Computed values

Cr adatom on Rh(111) by transition-state theory on r2SCAN+rVV10 with PBEsol's prefactor (remark: this method missed its lab check on barriers; functionals disagree on its spin; the slab's magnetism may be an artefact; only a scale, as the barrier is under 3 kT) -> Γ_hop per path in the easiest direction at 250 °C 2.7e+11 s⁻¹, Γ_hop per path in the easiest direction at 400 °C 4.5e+11 s⁻¹
lone Re atom on a free-standing 1H-MoS2 sheet, one layer thick, with Nb substituting for one Mo, where it lands, in a periodic sheet of 81 atoms by HSE06+rVV10 on r2SCAN+rVV10 geometries -> energy of the highest occupied state referenced to the atom-side vacuum level -5.43 eV, lowest unoccupied level relative to vacuum on the atom side -4.26 eV
the reaction CHCCHC* → CCHCC* + H* on Ir(100) by optB88-vdW//rev-vdW-DF2 (remark: the same calculation in rev-vdW-DF2 missed its lab check) -> transition-state energy relative to the adsorbed reactant 1.09 eV
a-Y2Si2O7, reaction Si-O + NH3 → Si-NH2 + H-O of one molecule with one Si-O bond, at one 1.65 Å bond picked for a low product, with the attacked Si bonded to 4 O, and the leaving O to 1 Si and 2 Y at angles of 92° and 122° to the bond, with the molecule beside it, before it reacts by r2SCAN+rVV10 (remark: a learned potential made the glass; other bonds change too) -> Bader charge on the attacked Si atom 3.20 e, AIM charge on the departing oxygen atom -1.53 e, net atomic charge of the molecule's N from Bader analysis -1.33 e, atoms-in-molecules (AIM) net charge of the transferred hydrogen 0.47 e
reconstructed β-Ga2O3(010) surface, free of adsorbates, recoil ejection of Ga from the surface, kick 25° from the outward normal at a random open azimuth to the Ga atom, which has 4 Ga-O bonds to the surface and lies 0.29 Å below the highest atom, 1.37 nm² cell at 0 K by r2SCAN molecular dynamics (remark: not checked against measurements; a weaker kick sends it skimming sideways, and might free it in the end) -> critical recoil energy 14.8 eV, Eth(recoil)/E_removal(frozen atoms) 1.33
elementary step SiH2Br2* + * → SiHBr2* + H* on W(110) by harmonic transition-state theory on RPBE//rev-vdW-DF2 (remark: it probably has a faster way to split; the saddle is mainly another motion than the bond's breaking; further bonds break past the saddle) -> log10 of the rate constant of the forward reaction in s⁻¹ at 200 °C 10.5, log10 of the rate constant of the forward reaction in s⁻¹ at 300 °C 10.9, log10 of the rate constant of the forward reaction in s⁻¹ at 400 °C 11.2, lg(k_rev/s⁻¹) at 300 °C, site-normalised, unit coverages 7.2, log10 of the reactive sticking coefficient at 300 °C 0.0
otherwise clean Si(001)-2×1, reaction CH3* + H* → CH4(g) (recombinative desorption) at facing atoms of two dimer rows (Si-CH3 and Ge-H), 2.36 nm² cell by r2SCAN+rVV10 (remark: a bare dimer is flat rather than buckled in some state; its k-points omit Γ, so the gap may be too wide) -> energy of the slab's lowest unoccupied state relative to the vacuum level after reaction and removal of any gas-phase product -4.75 eV
wurtzite AlN (P63mc), Li on Al's site next to Zn on Al's site, charge -1, spin 1, about Cs symmetry, nucleus: Al with 4 N at 1.87 to 1.91 Å, 1.91 Å from the atom with the most spin by DD-PBE0 on HSE06 geometries -> ²⁷Al CQ 5.51 MHz, Voronoi spin population of the atom 0.001 electrons
amorphous In-Ga-Zn oxide (In:Ga:Zn = 2:3:1), O atom (bonded to 1 In, 1 Ga and 1 Zn; 3.20 Å from the defect) at an O vacancy (charge +2; the missing O was bonded to 2 Ga and 1 Zn; nearest metals Zn at 2.2 Å, In at 2.5 Å, Ga at 2.7 Å, Ga at 3.0 Å and Zn at 3.2 Å) by r²SCAN (remark: such values missed their lab check; a learned potential made the glass) -> electric quadrupole coupling constant C_Q of the O-17 nucleus 6.06 MHz, ηQ 0.12
amorphous gallium zinc oxide with an atomic Ga:Zn ratio of 1:2, Zn atom (bonded to 4 O; 2.66 Å from the defect) at interstitial H (charge -1; as a hydroxyl; nearest metals Zn at 2.3 Å, Zn at 2.4 Å, Zn at 2.4 Å, Zn at 2.7 Å and Ga at 2.9 Å) by r²SCAN (remark: such values missed their lab check; a learned potential made the glass; it may ionize in a larger cell; metals trap two of the electrons, and in HSE06 such forms are almost never as stable as charge +1; includes a lasting rearrangement of the glass) -> electric quadrupole interaction constant C_Q(⁶⁷Zn) -7.0 MHz, ηQ 0.18
the aqueous cleavage of the Sc-O bond of Sc(OH)F(H2O)-OSc(OH)2(H2O) (a cluster model of Sc2O3) by H3PO4, 3 further explicit waters, etchant at 1 mol/L, a path on which the metal first binds the new group by PBE0-D3(BJ)/SMD//B3LYP-D4 (remark: this method missed its lab check; includes the metal's uptake of water; the metal may hold too few waters; forms with a further bridge, which can be much lower, were left out) -> Gibbs free energy of the reactant complex relative to the separated reactants at 25 °C -112.0 kJ/mol, activation free energy from the separated reactants to the first transition state (Sc–O bond formation) at 25 °C -101.2 kJ/mol, relative free energy ΔG of IM1 at 25 °C (bond still intact, new ligand other than water at the metal centre, separated reactants taken as zero) -135.4 kJ/mol, Gibbs energy of the Sc–O bond-forming transition state (TS2) at 25 °C measured from the reactants at infinite separation -117.7 kJ/mol, G_rel of intermediate 2 after coordination of a new non-water ligand to the metal and before bond cleavage (25 °C, reference: separated reactants) -137.8 kJ/mol, ΔG‡ for Sc-O bond cleavage via TS3 measured from the separated reactants at 25 °C -88.1 kJ/mol
Zn_Al point defect close to the interface of amorphous Al2O3 on amorphous InGa3Zn2O8, 2.0 Å into the amorphous Al2O3 from interface 2, at a site bonded to 4 O, Fermi level at the VBM of amorphous InGa3Zn2O8, against hcp Zn and fcc Al by HISS (remark: one site in one model; not converged with the cell's size; a hybrid's energy for a metal is a doubtful reference; not checked against measurements) -> defect formation energy in charge state +1 3.45 eV